{"formula": "methylated amorphous SiO2 (a model of SiOCH), with 2.8 Si-CH3 and 1.4 OH per nm², carrying the product of O-H* + RuCp2 → O-Ru(C5H5)* + CpH", "case": "reaction Ru(C5H5)* + H2 → RuH(C5H5)* + H* (with that H on an atom that held the fragment), supercell area 1.45 nm², p_gas = 10 Pa", "xc": "transition-state theory on ωB97M-V//r2SCAN+rVV10", "remark": "not checked against measurements; one patch of a glass that a learned potential made; the product can fall back, so it assumes a further step that takes 1 s; the slab may have a lower form", "log10 of the net rate per site in s⁻¹, ignoring competing reactions (150 °C)": -15.2, "log10 of the net rate per site in s⁻¹, ignoring competing reactions (250 °C)": -14.2, "log10 of the net rate per site in s⁻¹, ignoring competing reactions (350 °C)": -13.6, "log10 of the net rate per site in s⁻¹, ignoring competing reactions (450 °C)": -13.1}